First-principles data

With r2SCAN+rVV10, we obtain for a free-standing (112) film of 8 cation layers cut from tetragonal (P42/nmc) ZrO2 (indexed on a 3.6 × 3.6 × 5.2 Å cell, at +1.5% biaxial strain, bare) (remark: not checked against measurements; it may have no barrier to the lower form; only metastable; the k-mesh can miss a band edge) an electron affinity (EA) based on the bulk conduction band edge, averaged over the top and bottom surfaces of 2.55 eV. Calculations on a free-standing (110) slab of tetragonal (P42/nmc) Hf$_{0.5}$Zr$_{0.5}$O$_2$ with 6 cation layers (indexed on a 3.6 × 3.6 × 5.2 Å cell, Hf and Zr in alternate planes, with 2 HF taken up on each face per 26 Å² cell) with one-shot HSE06 on r2SCAN+rVV10 orbitals and geometries (remark: not checked against measurements; it may have no barrier to the lower form; sensitive to the arrangement of H; only metastable; the k-mesh can miss a band edge) yield an electron affinity (EA) based on the bulk conduction band edge, averaged over the top and bottom surfaces of 2.22 eV. Calculations on a free-standing (101) film of 4 cation layers cut from polar orthorhombic (Pca21) HfO2 (polar axis c, 1×2 cell, with 1 × (O²⁻ added on the positive face and O²⁻ taken off on the negative face) per 73 Å² cell) with r2SCAN+rVV10 (remark: not checked against measurements; it may have no barrier to the lower form; only metastable; the k-mesh can miss a band edge) yield an electron affinity E$_{vac}$ − E$_C$ (bulk E$_C$, surface with positive bound polarization charge) of 2.11 eV and an electron affinity from the bulk CBM at the negative polar surface of 2.13 eV. With one-shot HSE06 on r2SCAN+rVV10 orbitals and geometries, we obtain for a free-standing (210) film of 4 cation layers cut from brookite (Pbca) TiO2 (indexed on a 9.2 × 5.4 × 5.1 Å cell, bare) (remark: not checked against measurements; one-shot gaps come out too wide in this compound; the k-mesh can miss a band edge) an electron affinity (EA) based on the bulk conduction band edge, averaged over the top and bottom surfaces of 3.98 eV. With one-shot HSE06 on r2SCAN+rVV10 orbitals and geometries, we obtain for a free-standing wurtzite (P6_3mc) AlN(0001) slab with 2 cation layers (2×2 cell, with 3 × (F⁻ added on the positive face and H⁺ added on the negative face) per 33 Å² cell) (remark: not checked against measurements; sensitive to the arrangement of H; the k-mesh can miss a band edge) an electron affinity E$_{vac}$ − E$_C$ (bulk E$_C$, surface with positive bound polarization charge) of 4.29 eV and an electron affinity from the bulk CBM at the negative polar surface of -0.13 eV. With r2SCAN+rVV10, we obtain for a free-standing (110) film of 3 cation layers cut from zinc blende (F-43m) ZnO (indexed on a 4.5 × 4.5 × 4.5 Å cell, bare) (remark: not checked against measurements; the k-mesh can miss a band edge) an electron affinity (EA) based on the bulk conduction band edge, averaged over the top and bottom surfaces of 4.89 eV.